Crystal & System & Functional & Average Nb–O(carboxyl) bond length [Å] & d$_{avg}$(Nb=O) [Å] & Average Nb–O(hydroxide) bond length [Å] & d$_{avg}$(Nb–OH₂) [Å] & Number of hydrogen bonds donated to outer-sphere water molecules & Number of hydrogen bonds donated to the solute by outer-shell water molecules \\
\hline
[NbO(C$_2$H$_3$O$_2$)(OH)$_2$(H$_2$O)$_2$]⁰(aq) & octahedral, singlet, ligand bound by 1 carboxyl O; ligand, in any protonation state: acetate & B3LYP-D4/C-PCM with 12 explicit outer waters & 2.097 & 1.744 & 1.935 & 2.319 & 5 & 6 \\